DFT (r2SCAN) gives Hf3MgMo [#129] a density of 10.50 g/cm³, an energy above competing phases of 64 meV/atom, a cohesive energy of 5.27 eV/atom and a states at Fermi level of 0.82 per eV per atom.
DFT (r2SCAN) gives CsH6IrMn [#198] a largest atomic moment of 3.94 μB, a magnetisation of 0.00 T and a lead of parallel spins over the best other order of -29 meV per magnetic atom.